Freon 13 [Cmc2$_1$], at 3 GPa | rVV10 | volume: 13.1 Å³ per atom